RbVMoCl6 (P3m1) by HSE06 -> total magnetic moment per atom 0.0 μB per atom
Ra$_2$CmNbO$_6$ (Fm$\bar{3}$m, #225) by r2SCAN -> formation enthalpy -3.2 eV/atom